{"compound": "a single Pt adatom on Au(111) under 1.5% of biaxial compression", "method": "transition-state theory on RPBE with r2SCAN+rVV10's prefactor", "remark": "not checked against measurements; only a scale, as the barrier is under 3 kT", "per-path rate constant for hopping in the lowest-barrier direction at 250 °C [s⁻¹]": 2.1e+11, "per-path rate constant for hopping in the lowest-barrier direction at 400 °C [s⁻¹]": 3.5e+11}
{"compound": "lone V ad-atom on Al(111)", "method": "transition-state theory on PBEsol with r2SCAN+rVV10's prefactor", "remark": "the same calculation in r2SCAN+rVV10 missed its lab check on barriers; only a scale, as the barrier is under 3 kT", "per-path rate constant for hopping in the lowest-barrier direction at 250 °C [s⁻¹]": 2.2e+11, "per-path rate constant for hopping in the lowest-barrier direction at 400 °C [s⁻¹]": 3.7e+11}
{"compound": "single Sb atom adsorbed on monolayer WSe2", "method": "transition-state theory on rev-vdW-DF2 with r2SCAN+rVV10's prefactor", "remark": "the same calculation in r2SCAN+rVV10 missed its lab check on barriers; only a scale, as the barrier is under 3 kT", "per-path rate constant for hopping in the lowest-barrier direction at 25 °C [s⁻¹]": 1.9e+11, "per-path rate constant for hopping in the lowest-barrier direction at 100 °C [s⁻¹]": 2.2e+11, "per-path rate constant for hopping in the lowest-barrier direction at 250 °C [s⁻¹]": 2.6e+11, "per-path rate constant for hopping in the lowest-barrier direction at 400 °C [s⁻¹]": 2.9e+11}
{"compound": "individual Pb atom on the (111) surface of Ag", "method": "transition-state theory on PBEsol with r2SCAN+rVV10's prefactor", "remark": "the same calculation in r2SCAN+rVV10 missed its lab check on barriers; only a scale, as the barrier is under 3 kT", "per-path rate constant for hopping in the lowest-barrier direction at 25 °C [s⁻¹]": 8.4e+10, "per-path rate constant for hopping in the lowest-barrier direction at 100 °C [s⁻¹]": 1.3e+11, "per-path rate constant for hopping in the lowest-barrier direction at 250 °C [s⁻¹]": 2.3e+11, "per-path rate constant for hopping in the lowest-barrier direction at 400 °C [s⁻¹]": 3e+11}
{"compound": "Zn/β-Mo2N(001) (single adatom, clean surface)", "method": "transition-state theory on RPBE with rev-vdW-DF2's prefactor", "remark": "the same calculation in r2SCAN+rVV10 missed its lab check on barriers", "per-path rate constant for hopping in the lowest-barrier direction at 25 °C [s⁻¹]": 570000, "per-path rate constant for hopping in the lowest-barrier direction at 100 °C [s⁻¹]": 1.9e+07, "per-path rate constant for hopping in the lowest-barrier direction at 250 °C [s⁻¹]": 1e+09, "per-path rate constant for hopping in the lowest-barrier direction at 400 °C [s⁻¹]": 9.7e+09}
{"compound": "individual In atom on the (211) surface of Mo", "method": "transition-state theory on RPBE with r2SCAN+rVV10's prefactor", "remark": "the same calculation in r2SCAN+rVV10 missed its lab check on barriers", "per-path rate constant for hopping in the lowest-barrier direction at 25 °C [s⁻¹]": 4e+08, "per-path rate constant for hopping in the lowest-barrier direction at 100 °C [s⁻¹]": 2.2e+09, "per-path rate constant for hopping in the lowest-barrier direction at 250 °C [s⁻¹]": 1.5e+10, "per-path rate constant for hopping in the lowest-barrier direction at 400 °C [s⁻¹]": 4.3e+10}
{"compound": "single Na atom adsorbed on 4H-SiC(0001) whose top-layer Si atoms each carry one H", "method": "transition-state theory on rev-vdW-DF2 with r2SCAN+rVV10's prefactor", "remark": "the same calculation in r2SCAN+rVV10 missed its lab check on barriers; only a scale, as the barrier is under 3 kT", "per-path rate constant for hopping in the lowest-barrier direction at 25 °C [s⁻¹]": 9.1e+11, "per-path rate constant for hopping in the lowest-barrier direction at 100 °C [s⁻¹]": 1.1e+12, "per-path rate constant for hopping in the lowest-barrier direction at 250 °C [s⁻¹]": 1.4e+12, "per-path rate constant for hopping in the lowest-barrier direction at 400 °C [s⁻¹]": 1.5e+12}
{"compound": "individual S atom on the (0001) surface of Zr", "method": "transition-state theory on r2SCAN+rVV10", "remark": "this method missed its lab check on barriers; the slab's magnetism may be an artefact; the prefactor is assumed, and may be tenfold off", "per-path rate constant for hopping in the lowest-barrier direction at 25 °C [s⁻¹]": 8.7e+08, "per-path rate constant for hopping in the lowest-barrier direction at 100 °C [s⁻¹]": 6.5e+09, "per-path rate constant for hopping in the lowest-barrier direction at 250 °C [s⁻¹]": 6.9e+10, "per-path rate constant for hopping in the lowest-barrier direction at 400 °C [s⁻¹]": 2.8e+11}
{"compound": "isolated Au adatom on Ru(0001) under 1.5% biaxial compressive strain", "method": "transition-state theory on RPBE with r2SCAN+rVV10's prefactor", "remark": "not checked against measurements; only a scale, as the barrier is under 3 kT", "per-path rate constant for hopping in the lowest-barrier direction at 100 °C [s⁻¹]": 7.4e+10, "per-path rate constant for hopping in the lowest-barrier direction at 250 °C [s⁻¹]": 1.6e+11, "per-path rate constant for hopping in the lowest-barrier direction at 400 °C [s⁻¹]": 2.4e+11}
{"compound": "one Al adatom on strained Co(0001) (εxx = εyy = +3%)", "method": "transition-state theory on r2SCAN+rVV10 with RPBE's prefactor", "remark": "not checked against measurements; only a scale, as the barrier is under 3 kT", "per-path rate constant for hopping in the lowest-barrier direction at 400 °C [s⁻¹]": 1.5e+11}
{"compound": "single Zn adatom, θ-TaN(0001) with full NH coverage in place of the next N", "method": "transition-state theory on r2SCAN+rVV10", "remark": "this method missed its lab check on barriers; the program warned about an electronic state; the slab's magnetism may be an artefact; an idealized termination; the prefactor is assumed, and may be tenfold off; only a scale, as the barrier is under 3 kT", "per-path rate constant for hopping in the lowest-barrier direction at 25 °C [s⁻¹]": 2.4e+12, "per-path rate constant for hopping in the lowest-barrier direction at 100 °C [s⁻¹]": 3.7e+12, "per-path rate constant for hopping in the lowest-barrier direction at 250 °C [s⁻¹]": 6.4e+12, "per-path rate constant for hopping in the lowest-barrier direction at 400 °C [s⁻¹]": 9.3e+12}
{"compound": "lone Bi adatom on an octahedrally coordinated (1T) PtSe2 monolayer", "method": "transition-state theory on rev-vdW-DF2 with r2SCAN+rVV10's prefactor", "remark": "the same calculation in r2SCAN+rVV10 missed its lab check on barriers; assumes that the spin changes freely along the path", "per-path rate constant for hopping in the lowest-barrier direction at 25 °C [s⁻¹]": 2.6e+10, "per-path rate constant for hopping in the lowest-barrier direction at 100 °C [s⁻¹]": 6.7e+10}
{"compound": "a single Hf adatom on Pt(100)", "method": "transition-state theory on RPBE with r2SCAN+rVV10's prefactor", "remark": "the same calculation in r2SCAN+rVV10 missed its lab check on barriers", "per-path rate constant for hopping in the lowest-barrier direction at 25 °C [s⁻¹]": 2.6e-14, "per-path rate constant for hopping in the lowest-barrier direction at 100 °C [s⁻¹]": 4.3e-09, "per-path rate constant for hopping in the lowest-barrier direction at 250 °C [s⁻¹]": 0.0038, "per-path rate constant for hopping in the lowest-barrier direction at 400 °C [s⁻¹]": 7.6}
{"compound": "individual Pd atom on the (100) surface of W", "method": "transition-state theory on r2SCAN+rVV10", "remark": "this method missed its lab check on barriers; the slab's magnetism may be an artefact", "per-path rate constant for hopping in the lowest-barrier direction at 25 °C [s⁻¹]": 1.7, "per-path rate constant for hopping in the lowest-barrier direction at 100 °C [s⁻¹]": 450, "per-path rate constant for hopping in the lowest-barrier direction at 250 °C [s⁻¹]": 260000, "per-path rate constant for hopping in the lowest-barrier direction at 400 °C [s⁻¹]": 8.8e+06}
{"compound": "single palladium adatom on a bare AlN(10-10) surface", "method": "transition-state theory on PBEsol with r2SCAN+rVV10's prefactor", "remark": "the same calculation in r2SCAN+rVV10 missed its lab check on barriers", "per-path rate constant for hopping in the lowest-barrier direction at 25 °C [s⁻¹]": 73000, "per-path rate constant for hopping in the lowest-barrier direction at 100 °C [s⁻¹]": 2.3e+06, "per-path rate constant for hopping in the lowest-barrier direction at 250 °C [s⁻¹]": 1.2e+08, "per-path rate constant for hopping in the lowest-barrier direction at 400 °C [s⁻¹]": 1.1e+09}
{"compound": "one Cu adatom on adsorbate-free anatase TiO2(101)", "method": "transition-state theory on PBEsol with r2SCAN+rVV10's prefactor", "remark": "the same calculation in r2SCAN+rVV10 missed its lab check on barriers", "per-path rate constant for hopping in the lowest-barrier direction at 25 °C [s⁻¹]": 3e-07, "per-path rate constant for hopping in the lowest-barrier direction at 100 °C [s⁻¹]": 0.0018, "per-path rate constant for hopping in the lowest-barrier direction at 250 °C [s⁻¹]": 39, "per-path rate constant for hopping in the lowest-barrier direction at 400 °C [s⁻¹]": 9700}
{"compound": "lone Co adatom on the Pt-alloyed Ta(110) surface, with Pt in 25% of top-layer sites", "method": "transition-state theory on r2SCAN+rVV10", "remark": "not checked against measurements; a lower route may have been missed; the added element's arrangement is assumed", "per-path rate constant for hopping in the lowest-barrier direction at 25 °C [s⁻¹]": 0.044, "per-path rate constant for hopping in the lowest-barrier direction at 100 °C [s⁻¹]": 30, "per-path rate constant for hopping in the lowest-barrier direction at 250 °C [s⁻¹]": 51000, "per-path rate constant for hopping in the lowest-barrier direction at 400 °C [s⁻¹]": 3.1e+06}
{"compound": "a single Al adatom on monolayer 1T-SnS2", "method": "transition-state theory on rev-vdW-DF2 with r2SCAN+rVV10's prefactor", "remark": "the same calculation in r2SCAN+rVV10 missed its lab check on barriers", "per-path rate constant for hopping in the lowest-barrier direction at 25 °C [s⁻¹]": 1.2e-09, "per-path rate constant for hopping in the lowest-barrier direction at 100 °C [s⁻¹]": 3.7e-05, "per-path rate constant for hopping in the lowest-barrier direction at 250 °C [s⁻¹]": 5.0, "per-path rate constant for hopping in the lowest-barrier direction at 400 °C [s⁻¹]": 3500}
{"compound": "a single Hf adatom on Re(0001)", "method": "transition-state theory on PBEsol with r2SCAN+rVV10's prefactor", "remark": "the same calculation in r2SCAN+rVV10 missed its lab check on barriers", "per-path rate constant for hopping in the lowest-barrier direction at 25 °C [s⁻¹]": 5.7e+07, "per-path rate constant for hopping in the lowest-barrier direction at 100 °C [s⁻¹]": 4.5e+08, "per-path rate constant for hopping in the lowest-barrier direction at 250 °C [s⁻¹]": 4.6e+09, "per-path rate constant for hopping in the lowest-barrier direction at 400 °C [s⁻¹]": 1.7e+10}
{"compound": "lone Au adatom on an octahedrally coordinated (1T) HfS2 monolayer", "method": "transition-state theory on rev-vdW-DF2 with r2SCAN+rVV10's prefactor", "remark": "the same calculation in r2SCAN+rVV10 missed its lab check on barriers", "per-path rate constant for hopping in the lowest-barrier direction at 25 °C [s⁻¹]": 2.3e+10, "per-path rate constant for hopping in the lowest-barrier direction at 100 °C [s⁻¹]": 6.2e+10}
{"compound": "single Sn adatom on the bare wurtzite ZnO(10-10) surface", "method": "transition-state theory on PBEsol with r2SCAN+rVV10's prefactor", "remark": "the same calculation in r2SCAN+rVV10 missed its lab check on barriers; the adatom is metastable, as it's lower once it enters or rearranges the surface; assumes that the spin changes freely along the path; the prefactor is assumed, and may be tenfold off", "per-path rate constant for hopping in the lowest-barrier direction at 25 °C [s⁻¹]": 2.4e+09, "per-path rate constant for hopping in the lowest-barrier direction at 100 °C [s⁻¹]": 1.3e+10, "per-path rate constant for hopping in the lowest-barrier direction at 250 °C [s⁻¹]": 9.5e+10, "per-path rate constant for hopping in the lowest-barrier direction at 400 °C [s⁻¹]": 2.8e+11}
{"compound": "lone Co adatom on the Pd-alloyed Cu(111) surface, with Pd in 25% of top-layer sites", "method": "transition-state theory on RPBE with r2SCAN+rVV10's prefactor", "remark": "not checked against measurements; the added element's arrangement is assumed", "per-path rate constant for hopping in the lowest-barrier direction at 25 °C [s⁻¹]": 3.3e+10, "per-path rate constant for hopping in the lowest-barrier direction at 100 °C [s⁻¹]": 7.3e+10}
{"compound": "lone Cl adatom on the dehydroxylated, siloxane-reconstructed α-quartz SiO2(0001) surface", "method": "transition-state theory on rev-vdW-DF2", "remark": "the same calculation in r2SCAN+rVV10 missed its lab check on barriers; the prefactor is assumed, and may be tenfold off; only a scale, as the barrier is under 3 kT", "per-path rate constant for hopping in the lowest-barrier direction at 100 °C [s⁻¹]": 4.4e+11, "per-path rate constant for hopping in the lowest-barrier direction at 250 °C [s⁻¹]": 1.4e+12, "per-path rate constant for hopping in the lowest-barrier direction at 400 °C [s⁻¹]": 2.9e+12}
{"compound": "one Au adatom on strained Ti(0001) (εxx = εyy = +3%)", "method": "transition-state theory on RPBE with PBEsol's prefactor", "remark": "not checked against measurements", "per-path rate constant for hopping in the lowest-barrier direction at 25 °C [s⁻¹]": 2.1e+10, "per-path rate constant for hopping in the lowest-barrier direction at 100 °C [s⁻¹]": 5e+10}
{"compound": "individual Au atom on the (0001) surface of Os", "method": "transition-state theory on PBEsol with r2SCAN+rVV10's prefactor", "remark": "the same calculation in r2SCAN+rVV10 missed its lab check on barriers", "per-path rate constant for hopping in the lowest-barrier direction at 25 °C [s⁻¹]": 5.1e+09, "per-path rate constant for hopping in the lowest-barrier direction at 100 °C [s⁻¹]": 1.5e+10, "per-path rate constant for hopping in the lowest-barrier direction at 250 °C [s⁻¹]": 5.2e+10}
{"compound": "single silicon adatom on a bare InAs(110) surface", "method": "transition-state theory on r2SCAN+rVV10", "remark": "this method missed its lab check on barriers; a lower site may have been missed; the adatom is metastable, as it's lower once it enters or rearranges the surface", "per-path rate constant for hopping in the lowest-barrier direction at 25 °C [s⁻¹]": 260, "per-path rate constant for hopping in the lowest-barrier direction at 100 °C [s⁻¹]": 32000, "per-path rate constant for hopping in the lowest-barrier direction at 250 °C [s⁻¹]": 7.5e+06, "per-path rate constant for hopping in the lowest-barrier direction at 400 °C [s⁻¹]": 1.5e+08}
{"compound": "single Ga atom adsorbed on graphene", "method": "transition-state theory on PBEsol with r2SCAN+rVV10's prefactor", "remark": "the same calculation in r2SCAN+rVV10 missed its lab check on barriers; only a scale, as the barrier is under 3 kT", "per-path rate constant for hopping in the lowest-barrier direction at 400 °C [s⁻¹]": 1.5e+11}
{"compound": "individual Pd adatom on the TiN(111) slab whose next-layer N sites are saturated with adsorbed NH", "method": "transition-state theory on r2SCAN+rVV10", "remark": "this method missed its lab check on barriers; an idealized termination; only a scale, as the barrier is under 3 kT", "per-path rate constant for hopping in the lowest-barrier direction at 100 °C [s⁻¹]": 5.7e+10, "per-path rate constant for hopping in the lowest-barrier direction at 250 °C [s⁻¹]": 1.2e+11, "per-path rate constant for hopping in the lowest-barrier direction at 400 °C [s⁻¹]": 1.8e+11}
{"compound": "a single Ge adatom on monolayer WS2", "method": "transition-state theory on rev-vdW-DF2 with r2SCAN+rVV10's prefactor", "remark": "the same calculation in r2SCAN+rVV10 missed its lab check on barriers", "per-path rate constant for hopping in the lowest-barrier direction at 25 °C [s⁻¹]": 1.6e+06, "per-path rate constant for hopping in the lowest-barrier direction at 100 °C [s⁻¹]": 2.3e+07, "per-path rate constant for hopping in the lowest-barrier direction at 250 °C [s⁻¹]": 4.6e+08, "per-path rate constant for hopping in the lowest-barrier direction at 400 °C [s⁻¹]": 2.4e+09}
{"compound": "individual Ta atom on the (0001) surface of Zn", "method": "transition-state theory on RPBE with r2SCAN+rVV10's prefactor", "remark": "the same calculation in r2SCAN+rVV10 missed its lab check on barriers", "per-path rate constant for hopping in the lowest-barrier direction at 25 °C [s⁻¹]": 4.2e-06, "per-path rate constant for hopping in the lowest-barrier direction at 100 °C [s⁻¹]": 0.018, "per-path rate constant for hopping in the lowest-barrier direction at 250 °C [s⁻¹]": 240, "per-path rate constant for hopping in the lowest-barrier direction at 400 °C [s⁻¹]": 46000}
{"compound": "isolated Ag adatom on Cl-covered Si(111) (Cl bound 1:1 to the top-layer Si atoms)", "method": "transition-state theory on rev-vdW-DF2 with r2SCAN+rVV10's prefactor", "remark": "the same calculation in r2SCAN+rVV10 missed its lab check on barriers", "per-path rate constant for hopping in the lowest-barrier direction at 25 °C [s⁻¹]": 2.1e+10, "per-path rate constant for hopping in the lowest-barrier direction at 100 °C [s⁻¹]": 5e+10}
{"compound": "individual Al atom on the (100) surface of Rh", "method": "transition-state theory on PBEsol with r2SCAN+rVV10's prefactor", "remark": "the same calculation in r2SCAN+rVV10 missed its lab check on barriers", "per-path rate constant for hopping in the lowest-barrier direction at 25 °C [s⁻¹]": 8.3e-05, "per-path rate constant for hopping in the lowest-barrier direction at 100 °C [s⁻¹]": 0.21, "per-path rate constant for hopping in the lowest-barrier direction at 250 °C [s⁻¹]": 1600, "per-path rate constant for hopping in the lowest-barrier direction at 400 °C [s⁻¹]": 240000}